{"formula": "Y5CuZn4", "sg": "P4/mmm", "xc": "r2SCAN", "EFG tensor eigenvalue Vzz for Cu [×10²¹ V/m²]": -0.26, "electric field gradient asymmetry η at the copper nucleus": 0.00, "Cu quadrupolar coupling constant CQ (absolute value) [MHz]": 1.40, "highest-frequency Cu NQR line [MHz]": 0.701}
{"formula": "MnNiSi", "sg": "Pnma", "xc": "r2SCAN", "EFG tensor eigenvalue Vzz for Mn [×10²¹ V/m²]": -2.03, "electric field gradient asymmetry η at the manganese nucleus": 0.19, "Mn quadrupolar coupling constant CQ (absolute value) [MHz]": 16.2, "highest-frequency Mn NQR line [MHz]": 4.83, "EFG tensor eigenvalue Vzz for Ni [×10²¹ V/m²]": 0.95, "electric field gradient asymmetry η at the nickel nucleus": 0.59}
{"formula": "Sc5HfSb6", "sg": "C2/m", "xc": "r²SCAN+rVV10", "EFG tensor eigenvalue Vzz for Hf [×10²¹ V/m²]": 0.37, "electric field gradient asymmetry η at the hafnium nucleus": 0.43, "Hf quadrupolar coupling constant CQ (absolute value) [MHz]": 30.0, "highest-frequency Hf NQR line [MHz]": 6.31}
{"formula": "BaTiTe3", "sg": "P6_3/mmc", "xc": "r²SCAN+rVV10", "EFG tensor eigenvalue Vzz for Ba [×10²¹ V/m²]": 2.22, "electric field gradient asymmetry η at the barium nucleus": 0.00, "Ba quadrupolar coupling constant CQ (absolute value) [MHz]": 12.7, "highest-frequency Ba NQR line [MHz]": 6.33, "EFG tensor eigenvalue Vzz for Ti [×10²¹ V/m²]": -2.86, "electric field gradient asymmetry η at the titanium nucleus": 0.00}
{"formula": "MnNiPdAu", "sg": "I-4m2", "xc": "r2SCAN", "EFG tensor eigenvalue Vzz for Mn [×10²¹ V/m²]": -0.58, "electric field gradient asymmetry η at the manganese nucleus": 0.00, "Mn quadrupolar coupling constant CQ (absolute value) [MHz]": 4.61, "highest-frequency Mn NQR line [MHz]": 1.38, "EFG tensor eigenvalue Vzz for Ni [×10²¹ V/m²]": 2.33, "electric field gradient asymmetry η at the nickel nucleus": 0.00}
{"formula": "EuZnB5O10", "sg": "P2_1/c", "xc": "r2SCAN", "EFG tensor eigenvalue Vzz for Zn [×10²¹ V/m²]": 5.02, "electric field gradient asymmetry η at the zinc nucleus": 0.41, "Zn quadrupolar coupling constant CQ (absolute value) [MHz]": 14.8, "highest-frequency Zn NQR line [MHz]": 4.31}
{"formula": "Cs2CdGeS4", "sg": "Fddd", "xc": "r²SCAN+rVV10", "EFG tensor eigenvalue Vzz for Ge [×10²¹ V/m²]": -0.28, "electric field gradient asymmetry η at the germanium nucleus": 0.92, "Ge quadrupolar coupling constant CQ (absolute value) [MHz]": 1.33, "highest-frequency Ge NQR line [MHz]": 0.206, "EFG tensor eigenvalue Vzz for S [×10²¹ V/m²]": 12.6, "electric field gradient asymmetry η at the sulfur nucleus": 0.72}
{"formula": "CsCuHfTe2Se", "sg": "P2_1/m", "xc": "r²SCAN+rVV10", "EFG tensor eigenvalue Vzz for Se [×10²¹ V/m²]": -4.61, "electric field gradient asymmetry η at the selenium nucleus": 0.31}
{"formula": "AgAu3Si", "sg": "Amm2", "xc": "r2SCAN", "EFG tensor eigenvalue Vzz for Si [×10²¹ V/m²]": 2.45, "electric field gradient asymmetry η at the silicon nucleus": 0.83}
{"formula": "RbLiNpS3", "sg": "Cmcm", "xc": "r²SCAN+rVV10", "EFG tensor eigenvalue Vzz for Rb [×10²¹ V/m²]": 2.31, "electric field gradient asymmetry η at the rubidium nucleus": 0.03, "Rb quadrupolar coupling constant CQ (absolute value) [MHz]": 7.46, "highest-frequency Rb NQR line [MHz]": 3.73, "EFG tensor eigenvalue Vzz for Li [×10²¹ V/m²]": 0.056, "electric field gradient asymmetry η at the lithium nucleus": 0.89}
{"formula": "Ti4GaSb", "sg": "P4/mcc", "xc": "r2SCAN", "EFG tensor eigenvalue Vzz for Ti [×10²¹ V/m²]": 0.84, "electric field gradient asymmetry η at the titanium nucleus": 0.66, "Ti quadrupolar coupling constant CQ (absolute value) [MHz]": 5.00, "highest-frequency Ti NQR line [MHz]": 1.02, "EFG tensor eigenvalue Vzz for Ga [×10²¹ V/m²]": 6.65, "electric field gradient asymmetry η at the gallium nucleus": 0.00}
{"formula": "CuZnS2", "sg": "R3m", "xc": "r2SCAN", "EFG tensor eigenvalue Vzz for Cu [×10²¹ V/m²]": -3.07, "electric field gradient asymmetry η at the copper nucleus": 0.00, "Cu quadrupolar coupling constant CQ (absolute value) [MHz]": 16.3, "highest-frequency Cu NQR line [MHz]": 8.17, "EFG tensor eigenvalue Vzz for Zn [×10²¹ V/m²]": 0.82, "electric field gradient asymmetry η at the zinc nucleus": 0.00}
{"formula": "Ca2Bi2Se5", "sg": "P-3m1", "xc": "r²SCAN+rVV10", "EFG tensor eigenvalue Vzz for Ca [×10²¹ V/m²]": -0.09, "electric field gradient asymmetry η at the calcium nucleus": 0.00, "Ca quadrupolar coupling constant CQ (absolute value) [MHz]": 0.089, "highest-frequency Ca NQR line [MHz]": 0.019, "EFG tensor eigenvalue Vzz for Bi [×10²¹ V/m²]": 2.92, "electric field gradient asymmetry η at the bismuth nucleus": 0.00}
{"formula": "Fe4Au", "sg": "I4/m", "xc": "r2SCAN", "EFG tensor eigenvalue Vzz for Fe [×10²¹ V/m²]": 4.07, "electric field gradient asymmetry η at the iron nucleus": 0.03}
{"formula": "GeTeCl2", "sg": "Pnna", "xc": "r²SCAN+rVV10", "EFG tensor eigenvalue Vzz for Ge [×10²¹ V/m²]": -4.82, "electric field gradient asymmetry η at the germanium nucleus": 0.71, "Ge quadrupolar coupling constant CQ (absolute value) [MHz]": 22.8, "highest-frequency Ge NQR line [MHz]": 3.64, "EFG tensor eigenvalue Vzz for Te [×10²¹ V/m²]": -80.2, "electric field gradient asymmetry η at the tellurium nucleus": 0.24}
{"formula": "TiCo10B3", "sg": "Fm-3m", "xc": "r2SCAN", "EFG tensor eigenvalue Vzz for Ti [×10²¹ V/m²]": 0.00, "EFG tensor eigenvalue Vzz for B [×10²¹ V/m²]": 0.16, "electric field gradient asymmetry η at the boron nucleus": 0.00, "B quadrupolar coupling constant CQ (absolute value) [MHz]": 0.158, "highest-frequency B NQR line [MHz]": 0.079}
{"formula": "Rb2La2IrO7", "sg": "R-3c", "xc": "r2SCAN", "EFG tensor eigenvalue Vzz for Rb [×10²¹ V/m²]": -9.33, "electric field gradient asymmetry η at the rubidium nucleus": 0.00, "Rb quadrupolar coupling constant CQ (absolute value) [MHz]": 30.1, "highest-frequency Rb NQR line [MHz]": 15.1, "EFG tensor eigenvalue Vzz for La [×10²¹ V/m²]": -9.82, "electric field gradient asymmetry η at the lanthanum nucleus": 0.04}
{"formula": "Y2Mg3In4", "sg": "Cmce", "xc": "r2SCAN", "EFG tensor eigenvalue Vzz for Y [×10²¹ V/m²]": 4.73, "electric field gradient asymmetry η at the yttrium nucleus": 0.09}
{"formula": "Cs2TcOBr5", "sg": "I4mm", "xc": "r²SCAN+rVV10", "EFG tensor eigenvalue Vzz for Cs [×10²¹ V/m²]": 5.96, "electric field gradient asymmetry η at the cesium nucleus": 0.01, "Cs quadrupolar coupling constant CQ (absolute value) [MHz]": 0.495, "highest-frequency Cs NQR line [MHz]": 0.106, "EFG tensor eigenvalue Vzz for Tc [×10²¹ V/m²]": 21.1, "electric field gradient asymmetry η at the technetium nucleus": 0.00}
{"formula": "K4FeP2S8", "sg": "P-1", "xc": "r²SCAN+rVV10", "EFG tensor eigenvalue Vzz for Fe [×10²¹ V/m²]": 4.92, "electric field gradient asymmetry η at the iron nucleus": 0.24, "EFG tensor eigenvalue Vzz for P [×10²¹ V/m²]": 2.23, "electric field gradient asymmetry η at the phosphorus nucleus": 0.93}
{"formula": "La2GeS5", "sg": "P2_1/c", "xc": "r2SCAN", "EFG tensor eigenvalue Vzz for Ge [×10²¹ V/m²]": -5.75, "electric field gradient asymmetry η at the germanium nucleus": 0.95, "Ge quadrupolar coupling constant CQ (absolute value) [MHz]": 27.3, "highest-frequency Ge NQR line [MHz]": 4.20}
{"formula": "1T-tantalum diselenide", "xc": "r²SCAN+rVV10", "EFG tensor eigenvalue Vzz for Ta [×10²¹ V/m²]": -17.9, "electric field gradient asymmetry η at the tantalum nucleus": 0.00, "Ta quadrupolar coupling constant CQ (absolute value) [MHz]": 1372, "highest-frequency Ta NQR line [MHz]": 294, "EFG tensor eigenvalue Vzz for Se [×10²¹ V/m²]": -1.80, "electric field gradient asymmetry η at the selenium nucleus": 0.00}
{"formula": "BaSrAm2O6", "sg": "P2_1/m", "xc": "r2SCAN", "EFG tensor eigenvalue Vzz for Ba [×10²¹ V/m²]": -6.42, "electric field gradient asymmetry η at the barium nucleus": 0.31, "Ba quadrupolar coupling constant CQ (absolute value) [MHz]": 36.7, "highest-frequency Ba NQR line [MHz]": 18.6, "EFG tensor eigenvalue Vzz for Sr [×10²¹ V/m²]": -6.48, "electric field gradient asymmetry η at the strontium nucleus": 0.12}
{"formula": "sulphohalite (Na6(SO4)2ClF)", "xc": "r2SCAN", "EFG tensor eigenvalue Vzz for Na [×10²¹ V/m²]": -0.166, "electric field gradient asymmetry η at the sodium nucleus": 0.00, "Na quadrupolar coupling constant CQ (absolute value) [MHz]": 0.418, "highest-frequency Na NQR line [MHz]": 0.209, "EFG tensor eigenvalue Vzz for S [×10²¹ V/m²]": 0.00, "EFG tensor eigenvalue Vzz for Cl [×10²¹ V/m²]": 0.00}